DFT results

Q: What does DFT (PBEsol) give for PbSiS2Se2 [C2]?
A: The Debye temperature ΘD from the average sound velocity is 150.8 K.